## AlSb (F-43m), Ir at the Al position (IrAl)
r2SCAN+rVV10 with HSE06 band edges results
zero-phonon energy for hole capture at a centre of charge -1: 1.04 eV
Franck–Condon shift for hole capture at charge -1: 0.12 eV
mean phonon energy Eph for capture of a hole by the -1 charge state: 27 meV
S (Huang–Rhys, lower bound) for h⁺ capture at q = -1: 4.4
classical barrier ΔEb for non-radiative hole capture in the -1 charge state: 1.85 eV
FWHM at 300 K of the luminescence from hole capture by a centre of charge -1: 0.19 eV

## SnF4 (001) surface, ligand transfer F* + Ga(CH3)3 → CH3* + GaF(CH3)2, which hands CH3 to a top Sn atom (originally bonded to 6 F), 1.65 nm² cell
transition-state theory on rev-vdW-DF2//r2SCAN+rVV10 results
remark: r2SCAN+rVV10 missed its lab check on barriers; its electronic state is in doubt
log10 of the unimolecular rate constant in s⁻¹ at 150 °C, adsorbed state to transition state: 4.9
log10 of the unimolecular rate constant in s⁻¹ at 250 °C, adsorbed state to transition state: 6.1
log10 of the unimolecular rate constant in s⁻¹ at 350 °C, adsorbed state to transition state: 7.0

## clean Ge(111)-(2×2) with adatoms, reaction SiH3Cl(g) → SiH2Cl* + H* (dissociative adsorption; SiH2Cl goes to the Ge rest atom and H to the Ge adatom) at an adatom and the nearest rest atom (bare Ge and bare Ge), 1.66 nm² cell
rev-vdW-DF2//r2SCAN+rVV10 results
remark: not checked against measurements
E_ads before reaction (negative = bound): -0.31 eV
reaction energy ΔE, separated reactants → product: 0.00 eV
energy of the product at the best site found, relative to the separated reactants: -0.54 eV

## zinc-blende GaAs, N–O defect pair (NAs–OAs), charge 0, spin 1/2, about Cs symmetry, nucleus: Ga with 1 N at 2.03 Å and 3 As at 2.48 to 2.50 Å, 3.38 Å from the atom with the most spin
r2SCAN on HSE06 geometries results
remark: this charge is never the stable one; the isotropic part lacks core polarization; in a test radical the isotropic part was over 25% off the all-electron value
A_iso(⁶⁹Ga): 86.0 MHz
dipolar hyperfine coupling T(⁶⁹Ga) (A∥ = A_iso + 2T): 4.60 MHz

## Al0.75Sc0.25N (wurtzite), Hf content 6.25% of cation sites, compensating cation vacancies 2.08% of cation sites, (0001) film at 0% biaxial strain, one quasi-random Al32Sc12Hf3N48 cell, uniform polarization reversal through the layered hexagonal structure
r2SCAN+rVV10 results
average anion displacement relative to the cations: 0.959 Å
path-averaged dynamical charge of the anion: -3.03 e

## gas-phase proton-transfer reaction TaI5 + H2O2 → Ta(OOH)I4 + HI
PBE0-D3(BJ)//ωB97X-D3(BJ) results
remark: the same calculation in ωB97M-V missed its lab check on transition metals' reaction enthalpies
molar reaction enthalpy ΔrH at T = 298 K: -23.1 kJ mol⁻¹

## amorphous GaZnO_x (Ga/Zn = 2/1), O atom (bonded to 1 Ga and 2 Zn; 2.98 Å from the defect) at interstitial H (charge -1; as H on metal; nearest metals Ga at 1.6 Å, Zn at 1.8 Å, Zn at 3.0 Å, Ga at 3.4 Å and Ga at 3.4 Å)
LAK on r2SCAN geometries results
remark: such values missed their lab check; a learned potential made the glass; usually not the lowest form at this charge
¹⁷O quadrupolar coupling constant C_Q: 4.86 MHz

## amorphous GaZnO_x (Ga/Zn = 1/1), O atom (bonded to 1 Ga and 3 Zn; 3.88 Å from the defect) at interstitial H (charge -1; as a hydroxyl; nearest metals Zn at 2.6 Å, Ga at 2.6 Å, Zn at 2.7 Å, Zn at 2.8 Å and Ga at 2.9 Å)
LAK on r2SCAN geometries results
remark: such values missed their lab check; a learned potential made the glass; metals trap two of the electrons
¹⁷O quadrupolar coupling constant C_Q: 2.02 MHz

## bond-breaking step CH3CH(CH3)OH* → CH3C(CH3)OH* + H* on fluorine-precovered rhodium (111), 9.9 F nm⁻², 1.01 nm² cell
r2SCAN+rVV10//rev-vdW-DF2 results
remark: the same calculation in rev-vdW-DF2 missed its lab check on clean surfaces' barriers; the barrier may be too high, as the path starts above the reactants' lowest state; only an estimate, as no saddle converged; the slab's lower magnetic state isn't used
energy barrier for the surface reaction from the adsorbed initial state: 1.13 eV
coverage-induced shift of the transition-state energy from its clean-surface value, both relative to the gas phase: -0.47 eV

## gas-phase proton-transfer reaction WBr4F + HF → WBr3F2 + HBr
ωB97M-V//ωB97X-D3(BJ) results
ratio of the Eckart tunneling-corrected to the uncorrected rate constant for the highest TS at 100 °C: 1.3
ratio of the Eckart tunneling-corrected to the uncorrected rate constant for the highest TS at 200 °C: 1.2
ratio of the Eckart tunneling-corrected to the uncorrected rate constant for the highest TS at 300 °C: 1.1
ratio of the Eckart tunneling-corrected to the uncorrected rate constant for the highest TS at 400 °C: 1.1

## RuSi (Pm-3m), vacancy-mediated Ni diffusion, on Si's site, paired with a vacancy of Si
PBEsol on r2SCAN geometries results
remark: not checked against measurements; activation energies built on it missed their lab check
activation energy for migration in three dimensions: 2.99 eV
maximum saddle-point energy of the dopant-moving jumps, with the lowest dopant–vacancy pair as zero: 2.99 eV

## Sn on W's site beside an adatom of H in free-standing monolayer 2H-WSe2
HSE results
remark: the same atoms are lower as another defect; not checked against measurements
formation energy when neutral (from α-Sn, H2 gas and bcc W): 4.85 eV

## amorphous InGaO_x (In/Ga = 1/5), O atom (bonded to 1 In and 2 Ga; to 2 In and 1 Ga without the defect; 3.59 Å from the defect) at interstitial H (charge -1; as a hydroxyl; nearest metals Ga at 2.5 Å, Ga at 2.6 Å, Ga at 2.8 Å, Ga at 3.0 Å and Ga at 3.2 Å)
HSE06 on r2SCAN geometries results
remark: such values missed their lab check; a learned potential made the glass; metals trap two of the electrons, and in HSE06 such forms are almost never as stable as charge +1; includes a lasting rearrangement of the glass
¹⁷O quadrupolar coupling constant C_Q: 6.01 MHz

## BCl2(CF3COCHCOCF3) + e⁻ → BCl2 + [CF3COCHCOCF3]⁺ (rearranged) + 2 e⁻, gas phase, hfac: hexafluoroacetylacetonato
PBE0-D3(BJ)//ωB97X-D3(BJ) results
remark: not checked against measurements
minimum energy thermochemically required for the reaction at 0 K: 15.44 eV

## beta-Ga2O3 (C2/m), Au on Ga's site, on the Ga site with 6 O neighbours at a mean 2.00 Å, net spin 0 μB at charge 0 and 1 μB at charge -1
HSE results
remark: the host also self-traps holes; such energies were too low in their lab check
vertical emission energy for radiative hole capture at charge state -1: 1.89 eV

## wurtzite AlN (P63mc), B on Al's site next to Y on Al's site, charge +1, spin 1/2, about Cs symmetry, nucleus: Y with 5 N at 2.15 to 2.96 Å, part of the defect, 2.96 Å from the atom with the most spin
DD-PBE0 on HSE06 geometries results
Voronoi spin population of the atom: 0.000 electrons

## wurtzite GaN (P63mc), B on Ga's site next to Mn on Ga's site, charge -1, C1 symmetry, local vibrational mode: the highest of 7, mainly a stretch of N-B
r²SCAN results
wave number within the harmonic approximation: 812 1/cm
harmonic LVM frequency for ¹⁰B instead of ¹¹B at the defect B site: 834 1/cm
mode wavenumber in the harmonic approximation (one N 1.58 Å from the defect's B labelled as ¹⁵N rather than ¹⁴N): 807 1/cm

## hydroxylated monoclinic HfO2(-111) surface (2.3 terminal OH/nm², 2.3 bridging OH/nm²), surface Hf atom (bonded to 6 O, and to N of the adsorbate; 1.8 Å below the adsorbate-free surface's top heavy atom) beside the adsorbed product of the step O-H* + O-Sn(NMe2)3* → (O)2Sn(NMe2)2* + HNMe2 (earlier: Sn(NMe2)4 binds at O-H and loses NMe2 as HNMe2), coverage 0.76 per nm²
HSE06 ΔSCF on r2SCAN+rVV10 geometries results
remark: its lab check passed, but had no case like this; the product may have lower forms; less sure for a transition metal in a compound
Hf 4f7/2 core-level shift with respect to the substrate line: 0.09 eV

## ScAl (Pm-3m), Cl at a vacancy of Al near Al on Sc's site
RPBE results
remark: not checked against measurements; may depend on the cell's size
formation energy relative to that of Cl on Sc's site: -0.09 eV

## amorphous GaZnO_x (Ga/Zn = 1/5), O atom (bonded to 4 Zn at 1.98 to 2.27 Å), defect-free, quenched sample 5
r2SCAN with semicore states results
remark: such values missed their lab check; a learned potential made the glass
¹⁷O quadrupolar coupling constant C_Q: 3.83 MHz

## (Nd, Al) co-substituted perovskite CaTiO3 (2 Nd on Ca sites and 2 Al on Ti sites per 8 formula units), one quasi-random cell, stress-free, space group Pm
r2SCAN+rVV10 results
remark: not checked against measurements; 4f levels left out
proportion of the valence band edge derived from oxygen states: 0.95
Ti weight at the conduction band minimum (CBM): 0.95

## Sc-doped Σ13 (431)[-111] symmetric tilt grain boundary in bcc Mo, one solute atom per 1.01 nm²
r²SCAN results
remark: not checked against measurements
free-surface segregation energy, ΔE_seg^FS, relative to substitutional solute in bulk Mo, with the solute where cleavage leaves it (negative = segregation favored): -1.10 eV

## monoclinic ZrO2, Mg–Ta defect pair (MgZr–TaZr), charge -2, spin 1/2, about C1 symmetry, nucleus: Zr with 7 O at 1.98 to 2.37 Å, 3.87 Å from the atom with the most spin
r2SCAN on HSE06 geometries results
Voronoi spin population of the atom: 0.042 electrons

## amorphous InGaO_x (In/Ga = 1/2), Ga atom (bonded to 4 O; 2.82 Å from the defect) at interstitial H (charge -1; as H on metal; nearest metals Ga at 1.6 Å, In at 2.5 Å, Ga at 2.7 Å, Ga at 2.8 Å and In at 3.5 Å)
HSE06 on r2SCAN geometries results
remark: such values missed their lab check; a learned potential made the glass; usually not the lowest form at this charge; includes a lasting rearrangement of the glass
gallium-71 quadrupolar coupling C_Q: -15.2 MHz

## amorphous oxide with a metal composition of In:Ga:Zn = 1:4:1, O atom (bonded to 3 Ga at 1.84 to 1.91 Å) (the highest in coupling of 3 such), defect-free, quenched sample 4
LAK on r2SCAN geometries results
remark: such values missed their lab check; a learned potential made the glass
¹⁷O quadrupolar coupling constant C_Q: 5.97 MHz

## Zr3Al (Pm-3m), O–vacancy defect pair (O_{i}–V_{Al})
GGA-PBEsol results
remark: not checked against measurements
defect formation energy relative to the lowest-energy O site at the Zr-rich limit where a native defect becomes spontaneous: 1.42 eV
defect formation energy relative to the lowest-energy O site at the Al-rich limit where a native defect becomes spontaneous: 2.73 eV
formation energy above that of the most favorable O site, for chemical potentials at the middle of their allowed range: 2.07 eV

## V_P near the interface of a HfO2 layer on the In-terminated InP(001) surface, 2.0 Å into the InP from interface 2, the lower cation-terminated (001) face of InP against HfO2, at a site bonded to 4 In
HSE results
remark: one site in one model; the defect moves or rebonds away from this site
spin-only total magnetic moment of the supercell, charge state -3: 0.00 Bohr magnetons
nearest In–In spacing across the vacancy for q = -3: 2.78 Å

## elementary reaction CH3CH* → CH3* + CH* on the Sc–Si termination of ScSi(010) (indices for a cell with c < a < b)
harmonic transition-state theory on RPBE//rev-vdW-DF2 results
log10 of the forward rate constant in s⁻¹ at 200 °C: 3.1
log10 of the forward rate constant in s⁻¹ at 300 °C: 4.8
log10 of the forward rate constant in s⁻¹ at 400 °C: 6.1
log10 of the backward rate constant in site⁻¹ s⁻¹ at 300 °C and unit coverages: 0.0

## SiHCl3* → SiHCl2* + Cl* on Ni-precovered, Si-terminated NiSi2(111) (15.6 Ni/nm²), 1.15 nm² cell
rev-vdW-DF2 results
remark: a reactant or product has no intact minimum
r(Si···Cl) of the scissile bond in the transition structure: 2.34 Å
ν_imag of the transition state (magnitude, slab frozen): 50 1/cm
transition-state net Bader charge of the adsorbate: -0.33 e

## the reaction CoH(PF3)2* → Co(PF3)2* + H* on Co/Si-terminated CoSi2(110)
optB88-vdW//rev-vdW-DF2 results
remark: the same calculation in rev-vdW-DF2 missed its lab check
energy barrier for the surface reaction from the adsorbed initial state: 0.34 eV

## clean W(110), Cl atom (in Cl3Si; bonded to Si, and to W of the surface; one of 2 alike) of the adsorbed product of the step SiCl4 → SiCl3* + Cl*, coverage 0.88 per nm²
r2SCAN ΔSCF on r2SCAN+rVV10 geometries results
remark: not checked against measurements; the product may have lower forms
BE(Cl 2p3/2) + Φ(adsorbate-free surface) − BE(Cl 2p3/2, Cl bonded to Si in SiCl4 gas): -2.52 eV
Cl 2p3/2 BE shift, initial-state part (adsorbate-free surface WF added, reference: Cl bonded to Si in gas-phase SiCl4): 0.41 eV
Cl 2p3/2 BE shift due to final-state effects, referenced to Cl bound to Si in SiCl4 vapor (WF of the adsorbate-free surface added to the BE): -2.93 eV

## 5-fold site of α-AlF3(01-12), ligand transfer F* + SiCl3(CH3) → Cl* + SiFCl2(CH3), which hands Cl to a top Al atom (originally bonded to 5 F), 1.92 nm² cell
rev-vdW-DF2//r2SCAN+rVV10 results
remark: not checked against measurements; the ligand ends on another atom
ΔE_reaction, most strongly bound state found to noninteracting products: 1.16 eV